Simulation summary

Q: What does r2SCAN meta-GGA give for K2Ni3Se4 [Fddd]?
A: The average electron effective mass is 1.10 m_e.

Q: What does r2SCAN meta-GGA give for NaThCoH$_{6}$ [F$\bar{4}$3m]?
A: The average electron effective mass is 0.76 m_e.

Task: estimate the r2SCAN meta-GGA result for W2O3(PO4)2 [P21/m].
Answer: average electron effective mass 9.50 m_e

Task: estimate the r2SCAN+rVV10 result for Cs$_{2}$RbBi$_{2}$Br$_{9}$ [P321].
Answer: average electron effective mass 0.47 m_e

Task: estimate the r2SCAN+rVV10 result for ScInSe$_{2}$ [R$\bar{3}$m].
Answer: average electron effective mass 0.93 m_e

Q: What does r2SCAN+rVV10 give for Ba$_{2}$CrSe$_{4}$ [Pnma]?
A: The average electron effective mass is 1.60 m_e.

Task: estimate the r2SCAN+U result for MnGe2F6 [P21/c].
Answer: average electron effective mass 1.40 m_e

Q: What does r2SCAN+U give for V(PO4)F [P-1]?
A: The average electron effective mass is 3.10 m_e.